{"compound": "hydroxylated α-cristobalite SiO₂(101) (single silanols, 4.9 OH/nm²)", "system": "reaction O-H* + SiMe3(NHSiMe3) + H2O → O-SiMe3* + SiMe3(NH2) + H2O (first ligand exchange), computational cell spanning 1.63 nm^2", "method": "r²SCAN+rVV10", "length of the new Si-O bond in the product [Å]": 1.67}
{"compound": "β-Si₃N₄(101̄0) surface with 4.5 NH₂ groups and 4.5 NH groups per nm²", "system": "etch step (*N)2Si(OH)2 + H2O(g) → (*N)Si(OH)3 + *NH (H2O breaking the Si-N back bond; once the site has reacted with 1 H2O), lateral cell size: 1.32 nm²", "method": "r²SCAN+rVV10", "length of the new Si-O bond in the product [Å]": 1.62, "length of the new N-H bond in the product [Å]": 1.02}
{"compound": "OH-capped 4H-SiC(0001), one OH per top-layer Si atom", "system": "reaction O-H* + SiH3(NiPr2) → O-SiH3* + HNiPr2 (first ligand exchange), 0.98 nm² simulation cell", "method": "r²SCAN+rVV10", "remark": "on the hexagonally stacked one of this polytype's two terraces", "length of the new Si-O bond in the product [Å]": 1.62}